Computed values

1. Cu2Ni3Sn2 (space group Cm): GGA-PBE atomic volume 15.4 Å³/atom